Relaxed structures from a DFT study of these cases:
- a Ga dangling bond (backed by three N) with added O near the interface of Al2SiO5 on GaN(0001)
- a Ga dangling bond (backed by three N) near the interface of Al2SiO5 on GaN(0001)

They can include metastable forms and reference structures, such as a clean host or a free molecule. Learned potentials proposed many of the starting structures, and made any amorphous part.

A periodic cell (Al30Ga75H3N75O77Si15, charge -1), relaxed in r2SCAN:
275
Lattice="11.4785 0 0 -0.4415 11.47 0 0.5053 -0.5656 23.5528" pbc="T T T"
N 3.579 0.917 0.027
N 0.452 1.657 0.044
N 0.992 10.129 0.035
N 2.679 3.957 0.077
N 8.061 5.547 0.079
N 10.274 7.84 0.057
N 7.231 8.596 0.052
N 9.375 10.863 0.076
Ga 8.452 0.718 0.499
Ga 5.379 1.483 0.494
Ga 7.559 3.726 0.546
Ga 3.632 7.53 0.526
Ga 10.673 3.002 0.633
Ga 4.491 4.509 0.58
Ga 1.398 5.287 0.617
Ga 9.868 5.995 0.601
Ga 6.683 6.817 0.628
Ga 0.578 8.325 0.65
Ga 5.842 9.829 0.559
Ga 2.815 10.546 0.586
Ga 2.229 2.185 0.681
Ga 8.932 9.074 0.725
Ga -0.336 11.374 0.712
N 8.467 0.686 2.481
N 5.392 1.443 2.476
N 7.591 3.739 2.513
N 3.611 7.56 2.526
N 5.842 9.88 2.526
N 2.753 10.615 2.549
N 2.284 2.191 2.607
N 10.682 2.979 2.584
N 4.5 4.497 2.55
N 1.419 5.294 2.572
N 9.82 6.038 2.562
N 6.715 6.808 2.582
N 0.557 8.331 2.584
N 8.942 9.098 2.639
N -0.35 11.377 2.63
Ga 6.711 0.186 3.172
Ga 3.638 0.924 3.194
Ga 0.52 1.701 3.249
Ga 8.905 2.469 3.176
Ga 5.826 3.229 3.164
Ga 2.741 3.997 3.195
Ga 11.136 4.767 3.213
Ga 8.041 5.525 3.182
Ga 4.938 6.288 3.175
Ga 1.88 7.06 3.23
Ga 10.27 7.813 3.233
Ga 7.151 8.592 3.208
Ga 4.075 9.338 3.178
Ga 1 10.114 3.235
Ga 9.347 10.896 3.227
N 6.719 0.188 5.133
N 8.921 2.471 5.132
N 5.831 3.239 5.122
N 8.045 5.532 5.138
N 4.944 6.296 5.133
N 4.069 9.354 5.141
N 3.628 0.936 5.151
N 0.534 1.7 5.195
N 2.738 3.996 5.153
N 11.141 4.766 5.157
N 1.867 7.066 5.176
N 10.266 7.834 5.177
N 7.154 8.598 5.157
N 0.986 10.127 5.182
N 9.363 10.894 5.17
Ga 11.57 -0.086 5.839
Ga 8.485 0.696 5.8
Ga 5.39 1.464 5.779
Ga 2.308 2.216 5.815
Ga 10.686 2.987 5.795
Ga 7.595 3.747 5.775
Ga 4.506 4.518 5.78
Ga 1.427 5.278 5.806
Ga 9.814 6.043 5.786
Ga 6.706 6.805 5.779
Ga 3.641 7.572 5.805
Ga 0.555 8.346 5.831
Ga 8.921 9.104 5.806
Ga 5.827 9.87 5.794
Ga 2.754 10.623 5.822
N 8.504 0.698 7.747
N 5.381 1.478 7.722
N 10.698 2.995 7.74
N 7.601 3.753 7.726
N 4.501 4.527 7.731
N 9.827 6.053 7.722
N 6.703 6.809 7.725
N 3.644 7.572 7.748
N 5.825 9.879 7.742
N 11.563 -0.088 7.803
N 2.305 2.216 7.781
N 1.431 5.287 7.751
N 0.569 8.368 7.777
N 8.925 9.102 7.755
N 2.748 10.625 7.783
Ga 6.717 0.21 8.339
Ga 8.053 5.556 8.342
Ga 3.642 0.933 8.412
Ga 0.521 1.71 8.4
Ga 8.937 2.491 8.381
Ga 5.822 3.265 8.373
Ga 2.751 4.02 8.407
Ga 11.143 4.781 8.386
Ga 4.949 6.296 8.427
Ga 1.887 7.071 8.407
Ga 10.275 7.836 8.379
Ga 7.149 8.588 8.388
Ga 4.07 9.337 8.436
Ga 0.991 10.145 8.482
Ga 9.345 10.867 8.451
N 6.716 0.249 10.25
N 8.953 2.513 10.331
N 5.816 3.287 10.316
N 11.15 4.791 10.327
N 8.076 5.582 10.262
N 1.893 7.073 10.338
N 10.318 7.847 10.298
N 7.129 8.589 10.321
N 3.644 0.928 10.376
N 0.506 1.71 10.357
N 2.743 4.023 10.375
N 4.946 6.282 10.377
N 4.069 9.312 10.384
N 9.307 10.857 10.44
N 0.986 10.185 10.49
Ga 5.411 1.482 10.933
Ga 2.293 2.218 10.89
Ga 7.605 3.822 10.87
Ga 9.812 6.112 10.945
Ga 5.844 9.907 10.908
Ga 8.439 0.734 10.958
Ga 10.702 3.031 10.989
Ga 1.421 5.317 10.97
Ga 6.732 6.806 10.974
Ga 0.574 8.341 10.974
Ga 11.494 -0.052 11.051
Ga 4.509 4.533 11.072
Ga 3.639 7.534 11.132
Ga 8.901 9.007 11.072
Ga 2.819 10.605 11.12
O 8.918 8.179 12.635
O 5.963 10.473 12.589
O 2.267 2.056 12.75
O 7.561 3.812 12.71
O 9.785 5.545 12.717
O 6.736 6.273 12.717
O 8.381 1.145 12.804
O 5.458 1.821 12.789
O 0.935 8.2 12.786
O 11.129 0.363 12.9
O 11.15 3.118 12.886
O 4.153 4.162 12.935
O 1.169 5.453 12.867
O 3.538 7.071 12.904
O 3.295 10.432 12.884
Al 7.113 2.254 13.405
Al 0.655 1.75 13.527
Al 11.147 4.78 13.512
Al 3.885 2.227 13.609
Al 8.187 5.385 13.551
Al 9.531 0.226 13.848
Al 2.122 6.656 13.803
O 8.149 10.206 13.905
Si 6.489 10.117 14.04
Si 0.549 8.845 14.227
Al 6.352 6.993 14.313
Al 8.836 8.53 14.426
Si 2.9 10.785 14.39
Si 4.241 4.76 14.472
O 6.004 8.646 14.469
O 1.365 10.216 14.479
O 10.532 8.953 14.641
O 3.521 0.88 14.668
O 8.084 6.858 14.702
O 8.833 4.357 14.867
O 5.48 5.616 14.936
O 6.48 -0.29 15.143
O 7.085 2.394 15.076
O 4.078 3.235 15.145
O 2.888 5.473 15.111
O 1.167 7.545 15.103
O 0.859 1.712 15.196
O 11.228 5.222 15.275
O 9.76 0.851 15.403
O 3.577 10.253 15.855
Si 9.801 4.718 16.032
O 8.459 9.113 16.14
Al 11.552 6.769 16.426
Al 1.099 0.853 16.611
Si 6.699 2.424 16.579
Al 5.194 11.056 16.632
Al 3.692 2.361 16.74
O 5.343 1.498 16.859
O 10.118 3.374 16.935
O 9.72 6.088 16.942
O 0.778 10.601 16.919
Al 9.511 1.318 16.985
O 1.721 3.504 17.043
Al 2.732 5.013 16.971
O 6.627 3.872 17.237
O 2.73 0.977 17.325
O 1.432 6.172 17.43
O 11.162 8.152 17.428
Al 2.679 10.627 17.406
O 7.807 1.596 17.526
Si 8.152 9.625 17.58
O 4.006 3.87 17.73
O 3.867 6.605 17.711
O 6.681 6.744 17.724
O 6.539 10.108 17.684
Al 11.692 3.237 17.803
O 11.309 1.381 17.914
O 9.422 -0.353 18.047
Si 0.396 9.426 17.988
Al 8.423 6.723 18.137
O 2.032 9.052 18.207
O 4.24 10.788 18.22
Al 2.38 7.312 18.446
Si 5.303 6.879 18.523
Al 5.553 4.07 18.586
O 8.483 8.44 18.648
Al 10.704 0.092 19.217
O 8.805 5.318 19.248
Al 5.502 10.042 19.181
O 11.243 10.173 19.241
O 11.306 4.083 19.286
O 4.994 8.292 19.288
Al 7.518 1.712 19.371
O 9.125 2.546 19.49
O 6.172 2.79 19.635
O 5.364 5.564 19.556
Si 9.708 4.099 19.697
O 7.158 0.036 19.919
O 2.054 6.964 20.061
O 10.641 0.872 20.878
O 5.369 10.025 21.06
O 1.737 -0.376 21.303
O 1.388 2.551 21.288
O 10.041 3.823 21.332
O 2.315 4.713 21.288
O 9.38 7.302 21.287
O 6.357 7.475 21.347
O 8.052 9.83 21.343
O 7.616 1.918 21.35
O 4.583 2.587 21.416
O 2.934 9.053 21.354
Al 9.395 2.124 21.522
Si 6.213 2.907 21.513
Al 0.423 4.22 21.505
O 6.684 4.447 21.494
Al 5.664 5.855 21.495
O 0.255 6.011 21.458
Si 2.42 6.339 21.491
O 4.049 6.673 21.497
Al 4.612 8.435 21.497
O 0.235 8.636 21.455
Si 6.774 10.793 21.462
Al 0.795 0.974 21.735
Al 7.925 8.12 21.712
Al 3.021 3.189 21.784
Si 10.865 7.308 21.85
Si 1.52 9.586 21.809
H 4.036 0.353 22.559
H 8.532 4.988 22.611
H 9.881 10.219 22.61
N 7.178 -0.354 23.246
N 9.45 1.922 23.422
N 6.297 2.682 23.42
N 2.306 6.513 23.36
N 11.679 4.161 23.487
N 5.466 5.705 23.523
N 4.628 8.733 23.48

A periodic cell (Al30Ga75H3N75O77Si15, charge +1), relaxed in r2SCAN:
275
Lattice="11.4785 0 0 -0.4415 11.47 0 0.5053 -0.5656 23.5528" pbc="T T T"
N 3.582 0.93 0.032
N 0.992 10.141 0.046
N 0.458 1.673 0.06
N 2.689 3.97 0.082
N 8.064 5.561 0.084
N 10.271 7.854 0.057
N 7.233 8.611 0.069
N 9.376 10.877 0.082
Ga 8.453 0.73 0.503
Ga 5.381 1.496 0.49
Ga 3.631 7.545 0.534
Ga 10.679 3.016 0.647
Ga 7.563 3.742 0.555
Ga 4.498 4.522 0.58
Ga 1.408 5.304 0.621
Ga 9.869 6.012 0.606
Ga 6.685 6.83 0.637
Ga 5.842 9.845 0.569
Ga 2.812 10.562 0.596
Ga 2.235 2.2 0.685
Ga 0.576 8.336 0.65
Ga 8.937 9.088 0.733
Ga -0.335 11.388 0.719
N 8.46 0.699 2.487
N 5.388 1.456 2.477
N 7.586 3.754 2.523
N 3.605 7.573 2.535
N 5.836 9.893 2.536
N 2.282 2.205 2.613
N 10.679 2.994 2.597
N 4.499 4.511 2.554
N 1.415 5.308 2.579
N 9.813 6.053 2.571
N 6.71 6.822 2.593
N 0.548 8.343 2.589
N 8.937 9.112 2.649
N 2.747 10.628 2.561
N -0.356 11.391 2.64
Ga 6.704 0.2 3.173
Ga 3.634 0.938 3.19
Ga 0.518 1.715 3.246
Ga 8.899 2.481 3.173
Ga 5.819 3.24 3.16
Ga 2.737 4.011 3.19
Ga 11.131 4.784 3.212
Ga 8.035 5.54 3.185
Ga 4.932 6.3 3.174
Ga 1.871 7.075 3.23
Ga 10.263 7.827 3.235
Ga 7.145 8.606 3.208
Ga 4.069 9.351 3.178
Ga 0.991 10.124 3.235
Ga 9.34 10.911 3.227
N 6.706 0.198 5.143
N 8.909 2.482 5.136
N 5.816 3.246 5.125
N 4.931 6.308 5.14
N 4.059 9.365 5.15
N 3.617 0.95 5.154
N 0.525 1.715 5.197
N 2.727 4.01 5.155
N 11.127 4.784 5.165
N 8.032 5.546 5.152
N 1.849 7.083 5.183
N 10.248 7.85 5.19
N 7.142 8.612 5.167
N 0.97 10.134 5.191
N 9.348 10.909 5.179
Ga 11.557 -0.069 5.821
Ga 8.468 0.71 5.793
Ga 5.375 1.472 5.776
Ga 2.299 2.23 5.806
Ga 10.674 3 5.778
Ga 7.58 3.755 5.759
Ga 4.494 4.527 5.768
Ga 1.417 5.292 5.794
Ga 9.801 6.058 5.783
Ga 6.69 6.821 5.772
Ga 3.623 7.582 5.796
Ga 0.534 8.357 5.834
Ga 8.905 9.121 5.797
Ga 5.815 9.882 5.791
Ga 2.74 10.638 5.806
N 5.362 1.478 7.732
N 10.681 3.009 7.733
N 7.577 3.756 7.719
N 4.484 4.533 7.728
N 1.418 5.303 7.749
N 9.808 6.071 7.738
N 6.682 6.829 7.737
N 3.614 7.577 7.749
N 11.542 -0.066 7.795
N 8.479 0.714 7.757
N 2.293 2.23 7.785
N 0.525 8.375 7.804
N 8.897 9.129 7.769
N 5.808 9.884 7.76
N 2.726 10.637 7.773
Ga 6.696 0.216 8.339
Ga 8.025 5.554 8.303
Ga 3.619 0.938 8.406
Ga 0.507 1.73 8.379
Ga 8.922 2.51 8.359
Ga 5.799 3.268 8.355
Ga 2.733 4.035 8.394
Ga 11.136 4.788 8.356
Ga 4.92 6.3 8.402
Ga 1.858 7.082 8.405
Ga 10.224 7.858 8.378
Ga 7.131 8.603 8.381
Ga 4.039 9.345 8.407
Ga 0.969 10.166 8.449
Ga 9.334 10.901 8.42
N 8.043 5.567 10.231
N 6.697 0.239 10.274
N 0.49 1.731 10.344
N 8.94 2.533 10.324
N 5.789 3.279 10.31
N 11.147 4.797 10.309
N 3.616 0.923 10.393
N 2.717 4.046 10.372
N 4.915 6.279 10.369
N 1.842 7.098 10.355
N 10.206 7.873 10.362
N 7.127 8.597 10.377
N 4.037 9.311 10.355
N 0.953 10.205 10.447
N 9.296 10.896 10.453
Ga 7.571 3.814 10.834
Ga 9.797 6.058 10.847
Ga 8.418 0.772 10.928
Ga 5.382 1.482 10.921
Ga 2.275 2.239 10.871
Ga 6.69 6.778 10.908
Ga 0.522 8.378 10.925
Ga 5.788 9.909 10.876
Ga 11.504 -0.02 11.034
Ga 10.696 3.044 10.975
Ga 1.401 5.335 10.996
Ga 8.87 9.092 10.99
Ga 4.477 4.522 11.055
Ga 3.607 7.546 11.106
Ga 2.775 10.589 11.1
O 5.778 10.313 12.618
O 2.236 2.13 12.733
O 7.516 3.845 12.693
O 9.777 5.746 12.683
O 6.898 6.424 12.687
O 0.387 8.354 12.718
O 8.325 1.177 12.794
O 5.442 1.774 12.796
O 11.127 0.444 12.886
O 11.114 3.187 12.873
O 4.181 4.125 12.93
O 1.158 5.474 12.898
O 3.555 7.057 12.87
O 3.09 10.198 12.872
O 8.828 9.039 13.136
Al 7.065 2.283 13.405
Al 0.654 1.84 13.529
Al 11.065 4.853 13.541
Al 8.217 5.34 13.504
Al 3.848 2.134 13.592
O 8.156 10.265 13.598
Al 9.566 0.397 13.797
Al 2.32 6.428 13.874
Si 6.4 10.05 14.027
Si 0.571 8.659 14.246
Al 6.371 6.938 14.3
Si 2.757 10.66 14.369
O 3.383 0.758 14.534
Si 4.361 4.606 14.486
O 1.191 10.119 14.54
O 6.133 8.592 14.589
O 9.127 4.339 14.688
O 8.096 6.748 14.754
O 5.623 5.477 14.854
Al 8.967 8.245 14.881
O 1.505 7.525 14.996
O 10.703 8.123 15.027
O 6.576 -0.304 15.115
O 7.142 2.465 15.07
O 4.139 3.098 15.131
O 3.049 5.36 15.149
O 0.799 1.728 15.206
O 11.322 5.299 15.304
O 9.696 0.811 15.413
O 3.556 10.216 15.803
Si 9.891 4.746 16.014
O 8.547 9.394 16.075
Al 0.128 6.9 16.323
Al 5.674 -0.385 16.612
Al 1.127 0.852 16.604
Si 6.736 2.444 16.579
O 5.379 1.502 16.818
Al 3.707 2.398 16.812
O 10.175 3.381 16.887
O 9.648 6.095 16.9
Al 9.553 1.382 16.992
Al 2.8 5.047 17.018
O 0.789 10.605 16.956
O 1.821 3.493 17.062
O 6.679 3.896 17.225
O 2.772 0.969 17.278
O 1.471 6.206 17.351
Al 2.71 10.617 17.385
O 7.834 1.606 17.511
O 11.267 8.122 17.561
Si 8.194 9.72 17.597
O 4.089 3.905 17.729
O 3.881 6.612 17.718
O 6.694 6.745 17.702
O 6.58 10.143 17.659
Al 0.276 3.256 17.783
O 11.347 1.404 17.899
O 9.454 -0.306 18.079
Si 0.444 9.449 18.069
Al 8.426 6.684 18.166
O 4.281 10.801 18.166
O 2.088 9.093 18.251
Al 2.369 7.328 18.435
Si 5.323 6.902 18.521
O 8.534 8.441 18.52
Al 5.632 4.111 18.599
Al 10.739 0.148 19.244
O 11.33 4.107 19.239
O 5.037 8.326 19.248
Al 5.522 10.069 19.175
O 8.82 5.301 19.258
O 11.261 10.22 19.285
Al 7.553 1.724 19.379
O 9.172 2.538 19.443
O 6.207 2.806 19.622
O 5.401 5.598 19.559
Si 9.748 4.088 19.684
O 7.159 0.047 19.913
O 2.055 6.953 20.044
O 10.664 0.897 20.902
O 5.359 10.046 21.053
O 1.762 -0.36 21.32
O 7.649 1.945 21.336
O 1.408 2.568 21.298
O 10.079 3.814 21.314
O 2.324 4.732 21.303
O 9.378 7.325 21.277
O 8.045 9.834 21.326
O 4.605 2.614 21.403
O 6.356 7.503 21.356
O 2.929 9.043 21.361
Si 6.234 2.927 21.518
Al 0.445 4.237 21.543
O 6.695 4.47 21.493
Al 5.672 5.878 21.51
O 0.252 6.022 21.46
Si 2.429 6.36 21.488
O 4.057 6.694 21.49
Al 4.614 8.458 21.529
O 0.238 8.649 21.456
Si 6.772 10.8 21.462
Al 9.422 2.133 21.554
Al 7.926 8.133 21.738
Al 0.822 0.992 21.755
Al 3.042 3.207 21.787
Si 10.863 7.322 21.847
Si 1.523 9.597 21.821
H 4.031 0.36 22.564
H 8.529 5.004 22.616
H 9.887 10.231 22.616
N 7.182 -0.342 23.242
N 9.455 1.937 23.443
N 6.309 2.695 23.417
N 2.311 6.53 23.362
N 11.684 4.176 23.504
N 5.469 5.722 23.529
N 4.628 8.75 23.494

A periodic cell (Al30Ga75H3N75O77Si15, charge +1), relaxed in r2SCAN:
275
Lattice="11.4785 0 0 -0.4415 11.47 0 0.5053 -0.5656 23.5528" pbc="T T T"
N 3.58 0.929 0.026
N 0.988 10.139 0.041
N 0.454 1.672 0.057
N 2.684 3.968 0.075
N 8.061 5.56 0.078
N 10.271 7.853 0.055
N 7.23 8.61 0.053
N 9.374 10.877 0.076
Ga 8.452 0.731 0.496
Ga 5.378 1.496 0.487
Ga 7.558 3.741 0.549
Ga 3.621 7.546 0.517
Ga 10.676 3.016 0.64
Ga 4.492 4.52 0.575
Ga 1.402 5.301 0.612
Ga 9.868 6.01 0.598
Ga 6.683 6.832 0.623
Ga 0.575 8.335 0.648
Ga 5.839 9.842 0.555
Ga 2.81 10.559 0.584
Ga 2.232 2.197 0.679
Ga 8.933 9.088 0.721
Ga -0.337 11.386 0.712
N 8.464 0.693 2.481
N 5.39 1.449 2.474
N 7.588 3.747 2.518
N 4.5 4.504 2.55
N 3.608 7.567 2.524
N 5.84 9.887 2.525
N 2.285 2.196 2.608
N 10.682 2.987 2.591
N 1.417 5.299 2.573
N 9.817 6.045 2.563
N 6.713 6.815 2.583
N 0.554 8.336 2.585
N 8.941 9.105 2.639
N 2.751 10.621 2.552
N -0.352 11.383 2.633
Ga 6.708 0.192 3.167
Ga 3.638 0.929 3.189
Ga 0.521 1.706 3.245
Ga 8.903 2.473 3.171
Ga 5.823 3.232 3.159
Ga 2.739 4 3.188
Ga 11.134 4.773 3.21
Ga 8.039 5.532 3.179
Ga 4.936 6.293 3.168
Ga 1.876 7.064 3.226
Ga 10.267 7.819 3.228
Ga 7.149 8.6 3.2
Ga 4.075 9.344 3.172
Ga 0.997 10.118 3.231
Ga 9.345 10.904 3.222
N 6.713 0.187 5.134
N 8.917 2.471 5.13
N 5.824 3.235 5.121
N 8.04 5.533 5.141
N 4.939 6.297 5.131
N 4.067 9.355 5.141
N 3.623 0.937 5.152
N 0.532 1.703 5.194
N 2.734 3.995 5.15
N 11.137 4.769 5.16
N 1.861 7.069 5.177
N 10.26 7.835 5.179
N 7.15 8.6 5.155
N 0.981 10.125 5.184
N 9.358 10.898 5.171
Ga 11.567 -0.082 5.827
Ga 8.476 0.698 5.793
Ga 5.383 1.461 5.777
Ga 2.304 2.216 5.811
Ga 10.68 2.986 5.786
Ga 7.588 3.744 5.763
Ga 4.501 4.516 5.769
Ga 1.425 5.279 5.796
Ga 9.809 6.045 5.779
Ga 6.7 6.809 5.768
Ga 3.634 7.575 5.796
Ga 0.544 8.349 5.83
Ga 8.915 9.109 5.792
Ga 5.823 9.871 5.79
Ga 2.748 10.625 5.815
N 8.491 0.696 7.746
N 5.372 1.464 7.728
N 10.692 2.988 7.737
N 7.591 3.738 7.717
N 4.496 4.516 7.722
N 1.431 5.282 7.745
N 9.823 6.046 7.727
N 6.698 6.807 7.723
N 3.635 7.568 7.744
N 8.92 9.106 7.75
N 5.824 9.869 7.75
N 11.561 -0.087 7.793
N 2.301 2.211 7.784
N 0.551 8.362 7.791
N 2.742 10.618 7.781
Ga 6.71 0.2 8.342
Ga 8.041 5.536 8.311
Ga 3.631 0.923 8.415
Ga 0.517 1.706 8.397
Ga 8.932 2.485 8.373
Ga 5.814 3.252 8.362
Ga 2.749 4.012 8.4
Ga 11.149 4.767 8.366
Ga 4.938 6.283 8.402
Ga 1.879 7.063 8.399
Ga 10.25 7.834 8.368
Ga 7.154 8.583 8.377
Ga 4.063 9.332 8.425
Ga 9.346 10.879 8.426
Ga 0.985 10.147 8.473
N 8.061 5.548 10.234
N 6.702 0.225 10.267
N 8.947 2.503 10.332
N 5.805 3.265 10.309
N 11.167 4.77 10.315
N 1.876 7.074 10.332
N 10.266 7.824 10.32
N 7.154 8.569 10.335
N 3.627 0.909 10.39
N 0.497 1.704 10.359
N 2.74 4.018 10.371
N 4.932 6.261 10.358
N 4.068 9.302 10.379
N 9.307 10.873 10.413
N 0.971 10.182 10.48
Ga 8.43 0.729 10.947
Ga 5.392 1.468 10.928
Ga 2.281 2.216 10.888
Ga 7.588 3.797 10.854
Ga 9.814 6.04 10.865
Ga 6.709 6.774 10.91
Ga 0.546 8.344 10.945
Ga 5.835 9.885 10.892
Ga 10.698 3.019 10.989
Ga 1.432 5.316 10.981
Ga 8.904 9.051 11.021
Ga 11.489 -0.051 11.06
Ga 4.499 4.51 11.065
Ga 3.629 7.529 11.108
Ga 2.802 10.582 11.129
O 6.112 10.3 12.603
O 2.233 2.1 12.748
O 7.541 3.823 12.701
O 9.781 5.663 12.692
O 6.836 6.397 12.685
O 0.724 8.202 12.737
O 8.337 1.103 12.811
O 5.446 1.765 12.794
O 9.252 8.796 12.79
O 11.094 0.404 12.908
O 11.114 3.173 12.887
O 4.197 4.126 12.934
O 1.22 5.447 12.884
O 3.588 7.064 12.871
O 3.268 10.32 12.9
Al 7.089 2.254 13.404
Al 0.628 1.802 13.53
Al 11.142 4.856 13.494
Al 8.19 5.393 13.525
Al 3.86 2.166 13.607
Al 9.516 0.271 13.86
Al 2.306 6.504 13.864
Si 6.45 10.049 14.118
O 8.169 10.165 14.118
Si 0.621 8.677 14.244
Al 6.367 7.005 14.31
Si 2.809 10.717 14.387
Si 4.37 4.652 14.486
O 1.247 10.152 14.459
O 3.394 0.817 14.604
Al 8.969 8.507 14.639
O 5.952 8.621 14.63
O 8.118 6.942 14.651
O 8.845 4.409 14.843
O 5.633 5.521 14.861
O 10.709 8.257 14.983
O 6.439 -0.279 15.125
O 7.102 2.395 15.073
O 4.143 3.145 15.143
O 3.044 5.402 15.131
O 1.491 7.537 15.067
O 0.785 1.726 15.208
O 11.221 5.307 15.246
O 9.732 0.839 15.438
O 3.527 10.245 15.846
Si 9.808 4.788 16.016
O 8.619 9.22 16.249
Al 11.514 6.935 16.316
Al 5.611 -0.371 16.642
Al 1.087 0.851 16.611
Si 6.689 2.443 16.575
Al 3.654 2.414 16.804
O 5.33 1.517 16.859
O 10.149 3.419 16.885
O 9.666 6.144 16.921
O 0.75 10.597 16.919
Al 9.53 1.439 17.002
O 1.798 3.504 17.015
Al 2.767 5.069 16.986
O 6.632 3.899 17.212
O 2.72 0.982 17.315
O 1.412 6.2 17.338
Al 2.672 10.636 17.411
O 7.804 1.623 17.515
O 11.225 8.132 17.593
O 4.038 3.921 17.74
O 3.846 6.636 17.711
O 6.672 6.775 17.709
Si 8.174 9.715 17.685
O 6.557 10.151 17.682
Al 0.258 3.291 17.757
O 11.317 1.431 17.898
O 9.413 -0.289 18.125
Si 0.408 9.467 18.06
Al 8.411 6.725 18.163
O 4.242 10.811 18.205
O 2.049 9.106 18.253
Al 2.311 7.332 18.408
Si 5.29 6.917 18.514
Al 5.59 4.114 18.585
O 8.471 8.459 18.673
Al 10.72 0.181 19.243
O 11.324 4.113 19.241
O 8.805 5.314 19.244
Al 5.494 10.074 19.187
O 5.006 8.328 19.279
O 11.26 10.265 19.279
Al 7.538 1.736 19.372
O 9.161 2.55 19.438
O 6.2 2.83 19.63
O 5.376 5.605 19.551
Si 9.735 4.104 19.671
O 7.139 0.066 19.929
O 2.051 6.959 20.029
O 10.654 0.914 20.908
O 5.353 10.049 21.064
O 1.759 -0.355 21.324
O 7.644 1.967 21.337
O 1.4 2.568 21.292
O 10.067 3.834 21.306
O 2.319 4.728 21.291
O 9.379 7.309 21.284
O 8.041 9.842 21.332
O 4.596 2.604 21.405
O 6.349 7.5 21.351
O 2.92 9.045 21.357
Al 9.415 2.15 21.547
Si 6.223 2.931 21.504
Al 0.44 4.236 21.517
O 6.673 4.48 21.502
Al 5.651 5.883 21.477
O 0.276 6.033 21.464
Si 2.404 6.359 21.473
O 4.039 6.692 21.493
Al 4.604 8.454 21.496
O 0.226 8.658 21.45
Si 6.765 10.805 21.463
Al 7.924 8.133 21.711
Al 0.813 0.994 21.75
Al 3.034 3.205 21.778
Si 10.865 7.325 21.845
Si 1.516 9.6 21.814
H 4.032 0.361 22.558
H 8.529 5.004 22.61
H 9.884 10.233 22.609
N 7.179 -0.338 23.244
N 9.451 1.941 23.439
N 6.302 2.696 23.416
N 2.305 6.526 23.36
N 11.68 4.174 23.491
N 5.464 5.72 23.528
N 4.625 8.747 23.481
